crystal, case, method, remark, relative energy with respect to the wurtzite phase [meV per formula unit]
Li-doped rocksalt ZnO with 8.33% cation substitution and charge-compensating vacancies on 4.17% of the oxygen sites, "zero stress, one Zn44Li4O46 special quasirandom structure (SQS)", r2SCAN+rVV10, this method missed its lab check, 88.4
rocksalt Al0.67Sc0.33N co-doped with 4.17% Hf on the cation sublattice and 4.17% C on the anion sublattice, "zero stress, one Al30Sc16Hf2C2N46 special quasirandom structure (SQS)", PBEsol, the same calculation in r2SCAN+rVV10 missed its lab check, 26.5
rs-Al0.75Sc0.25N with 4.17 cation% Zn and 4.17 cation% Hf, "zero stress, one Al32Sc12Hf2Zn2N48 special quasirandom structure (SQS)", r2SCAN+rVV10, this method missed its lab check, 147.3
rs-GaN with 8.33 cation% Mg and 8.33 cation% Sn, "zero stress, one Ga40Mg4Sn4N48 special quasirandom structure (SQS)", PBEsol, the same calculation in r2SCAN+rVV10 missed its lab check, 684.2
zinc blende GaN with Sr on 8.33% of the cation sites and Hf on 8.33% of the cation sites, "stress-free, one quasi-random Ga40Sr4Hf4N48 cell", r2SCAN+rVV10, not checked against measurements, 28.7
layered hexagonal (held flat) ZnO with Li on 25% of the cation sites and In on 25% of the cation sites, "stress-free, one quasi-random Zn24Li12In12O48 cell", r2SCAN, not checked against measurements, 43.9
zb-AlN:Fe with Fe on 16.7% of cation sites, "zero stress, one Al40Fe8N48 special quasirandom structure (SQS)", r2SCAN, not checked against measurements; an electronic state is unsure, 42.1
layered hexagonal (held flat) ZnS with Ca on 16.7% of the cation sites, "stress-free, one quasi-random Zn40Ca8S48 cell", r2SCAN+rVV10, not checked against measurements, 238.6
rock salt AlN with Sr on 12.5% of the cation sites and Hf on 12.5% of the cation sites, "stress-free, one quasi-random Al36Sr6Hf6N48 cell", r2SCAN+rVV10, this method missed its lab check, 338.4
"ZnO, layered hexagonal, buckling suppressed by constraint, Sn dopant on 2.08% and compensating V_cation on 2.08% of cation sites", "zero stress, one Zn46SnO48 special quasirandom structure (SQS)", HSE06 on r2SCAN+rVV10 geometries, not checked against measurements, 97.2
rock salt AlN with In on 16.7% of the cation sites and Gd on 16.7% of the cation sites, "stress-free, one quasi-random Al32In8Gd8N48 cell", HSE06 on r2SCAN+rVV10 geometries, the same calculation in r2SCAN+rVV10 missed its lab check, 432.3
rock salt AlN with B on 8.33% of the cation sites and Y on 8.33% of the cation sites, "stress-free, one quasi-random Al40B4Y4N48 cell", PBEsol, the same calculation in r2SCAN+rVV10 missed its lab check, 256.5